| crystal | space group | system | theory | result |
|---|---|---|---|---|
| rhombohedral ordered Sn0.4Ge0.2Si0.4 | R-3m | +1.6% biaxial strain in the (0001) plane | r2SCAN meta-GGA | softest optical mode frequency at q = 0 (negative if unstable) 33.27 cm⁻¹ |
| trigonal KMgPCl6 | P312 | +1.2% biaxial strain in the (10-10) plane | r2SCAN meta-GGA | softest optical mode frequency at q = 0 (negative if unstable) 39.84 cm⁻¹; mean high-frequency relative permittivity 3.066; polarization-averaged long-wavelength refractive index 1.751 |
| orthorhombic K2CaCdBiSb | I212121 | - | SevenNet-l3i5 (machine-learned potential) | softest optical mode frequency at q = 0 (negative if unstable) 35.46 cm⁻¹ |
| tetragonal ZrGa2In | P4/mmm | - | GGA-PBEsol | softest optical mode frequency at q = 0 (negative if unstable) 111.5 cm⁻¹ |
| tetragonal Ag2CdGeS4 | I-4 | - | GGA-PBEsol | softest optical mode frequency at q = 0 (negative if unstable) 28.12 cm⁻¹ |
| tetragonal La3Zn2Ga | P4/mmm | +1.5% biaxial strain in the (100) plane | HSE06 hybrid DFT | softest optical mode frequency at q = 0 (negative if unstable) 56.13 cm⁻¹ |
| rhombohedral Na2CaSnBr6 | R3 | - | MACE-MPA-0 (machine-learned potential) | softest optical mode frequency at q = 0 (negative if unstable) 47.25 cm⁻¹ |
| rhombohedral Al2CO | R-3m | +3% biaxial strain in the (11-20) plane | HSE06 hybrid DFT | softest optical mode frequency at q = 0 (negative if unstable) 133.4 cm⁻¹ |
| trigonal SnGeSi4 | P3m1 | - | r2SCAN meta-GGA | softest optical mode frequency at q = 0 (negative if unstable) 63.63 cm⁻¹; mean κ_lat (T = 300 K) 49.13 W/mK; phonon thermal conductivity κph in the plane normal to c at 300 K 56.32 W/mK; lattice thermal conductivity parallel to c (300 K) 34.77 W/mK; directionally averaged lattice thermal conductivity at 300 K without isotope scattering 59.40 W/mK |
| trigonal B4Al2PSb5 | P3m1 | - | PET-OMat-S (machine-learned potential) | softest optical mode frequency at q = 0 (negative if unstable) 38.95 cm⁻¹ |
| tetragonal Pb2Fe2OS2F2 | I4/mmm | - | GGA-PBEsol | softest optical mode frequency at q = 0 (negative if unstable) 40.66 cm⁻¹ |
| tetragonal Na3Hg2In3Te8 | P-4 | - | r2SCAN meta-GGA | softest optical mode frequency at q = 0 (negative if unstable) 11.06 cm⁻¹ |
| Al5P2As3 | I-4m2 | +2% biaxial strain in the (110) plane, other dimensions held | r2SCAN meta-GGA | softest optical mode frequency at q = 0 (negative if unstable) 82.12 cm⁻¹; mean high-frequency relative permittivity 7.973; polarization-averaged long-wavelength refractive index 2.824 |
| Na3ZnF6 | C2/m | - | GGA-PBEsol | softest optical mode frequency at q = 0 (negative if unstable) 57.46 cm⁻¹ |
| AgSbS2 | Pnma | - | GGA-PBEsol | softest optical mode frequency at q = 0 (negative if unstable) 16.39 cm⁻¹ |
| trigonal Ga2B4As3Sb3 | P3m1 | +1% biaxial strain in the (0001) plane | GGA-PBEsol | softest optical mode frequency at q = 0 (negative if unstable) 47.22 cm⁻¹ |